DFT results

Compound & Space group & Case & Method & Direction-averaged hole mass m$_{h}$ (harmonic mean) [m_0] \\
\hline
LaAlSiO & P63mc & at 7.5 GPa & r2SCAN meta-GGA & 0.770 \\
cubic sodium vanadium telluride Na$_{3}$VTe$_{4}$ & P$\bar{4}$3m & - & TASK & 3.079 \\